Computed values

r2SCAN predicts that Mn2Hf3S8 [No. 12] has a theoretical E_g^dir of 0.89 eV and a theoretical electronic band gap E_g with SOC included of 0.87 eV.
HSE06 gives Tutton salt Tl2Co(SeO4)2·6H2O a theoretical E_g^dir of 4.73 eV and a theoretical electronic band gap E_g with SOC included of 4.60 eV.
HSE06 predicts that C14H26CoO20S2 [No. 2] has a theoretical E_g^dir of 3.80 eV.
HSE06 predicts that Sr2PbSnO6 [No. 14] has a theoretical E_g^dir of 2.30 eV, a theoretical electronic band gap E_g with SOC included of 2.30 eV and a theoretical minimum direct band gap with spin-orbit coupling of 2.30 eV.
HSE06 gives NaCeSiS4 [P21/m] a theoretical E_g^dir of 3.54 eV.
HSE06 gives Na2Cr2PuS6 [No. 12] a theoretical E_g^dir of 2.19 eV.
HSE06 gives CsInIBr [Pm] a theoretical E_g^dir of 2.67 eV, a theoretical electronic band gap E_g with SOC included of 2.21 eV and a theoretical minimum direct band gap with spin-orbit coupling of 2.61 eV.
r2SCAN gives Mg2PBr [R-3m] a theoretical E_g^dir of 2.08 eV.
r²SCAN+rVV10 predicts that Tl3Ce3HfS8 [No. 166] has a theoretical E_g^dir of 0.53 eV and a theoretical electronic band gap E_g with SOC included of 0.49 eV.
GW (G0W0@r²SCAN) gives IrP2 (iridium diphosphide) [No. 14] a theoretical E_g^dir of 2.01 eV, a quasiparticle renormalization factor Z at the VBM of 0.80, a QP weight at the CBM of 0.78, a theoretical electronic band gap E_g with SOC included of 1.18 eV and a theoretical minimum direct band gap with spin-orbit coupling of 1.98 eV. As measured, IrP2 (P21/c) has an optical gap of 1.1 eV (298 K).
GW (G0W0@r²SCAN) predicts that Ca2CrNbO6 [No. 14] has a theoretical E_g^dir of 3.19 eV, a theoretical electronic band gap E_g with SOC included of 3.05 eV, a quasiparticle renormalization factor Z at the VBM of 0.71 and a QP weight at the CBM of 0.76.
HSE06 gives Li6CrF12 [No. 148] a theoretical E_g^dir of 1.36 eV and a theoretical electronic band gap E_g with SOC included of 1.33 eV.
HSE06 predicts that MgNbRuGa [No. 216] has a theoretical E_g^dir of 1.60 eV and a theoretical electronic band gap E_g with SOC included of 1.00 eV.
HSE06 gives NaLi2PS4 [No. 121] a theoretical E_g^dir of 3.58 eV and a theoretical electronic band gap E_g with SOC included of 3.57 eV.
r²SCAN+rVV10 gives (NH4)2SnP4O13 [P-1] a theoretical E_g^dir of 5.08 eV and a theoretical electronic band gap E_g with SOC included of 5.08 eV.
HSE06 gives Cu2Mn(AsO4)2 [P-1] a theoretical E_g^dir of 2.76 eV.